* RuRbF₅ [C2/c]: r2SCAN average Bader volume of Rb 25.4 Å3, average Bader volume of Ru 10.7 Å3, average Bader volume of F 15.4 Å3
* Al₃IrNi₂Zr₃ [P6̄2m]: r2SCAN g(EF) 0.65 per eV per atom
* C24H12F8I2N6O2 [P-1]: r²SCAN+rVV10 cell volume per atom 11 Å3/atom
* CaPt3Ge2 [C2/m]: HSE06 calculated bandgap 0.0 eV
* CaMgSi2O6 [C2/c]: r²SCAN with spin–orbit coupling spin splitting ΔEVB 0.00 meV, α (VB spin splitting) 0.00 eV Å, spin splitting ΔCB 0.00 meV, coefficient α of the linear-in-k spin splitting in the conduction band 0.00 eV Å
* La2Ni8P [Amm2]: r2SCAN elastic constant C44 58.7 GPa, elastic constant C55 72.6 GPa, elastic constant C66 42.3 GPa
* K8Pd3H8 [C2/m]: r2SCAN electron DOS effective mass 0.88 mₑ, conduction band effective density of states Nc at 300 K 2.1e+19 per cm³, energy separation to the next conduction band 0.16 eV, hole mass 4.4 mₑ, m*_DOS,h 9.0 mₑ, effective density of states in the valence band at 300 K 6.8e+20 per cm³
* TbNiC2 [Amm2]: r2SCAN elastic shear modulus 105 GPa, Young's modulus 261 GPa, Poisson's ratio (μ) 0.24, ρ 8.24 g cm⁻³, inverse volume compressibility 161 GPa, universal anisotropy factor AU 0.36